At the DFT (PBE) level, a (11-20)-oriented CIn2S surface (R3m, no. 160) (thickness t = 7.7 Å) shows a mean NN distance of 2.263 Å, a slab thickness d between the centres of the outermost atoms of 6.104 Å and a smallest interatomic separation of 2.132 Å.
According to PBE+D3(BJ), a nanosheet of BrMoP (P63mc, no. 186) (2-layer stack) has a mean NN distance of 2.496 Å, a thickness between the outermost atoms of 9.640 Å and an average interlayer spacing of 6.222 Å.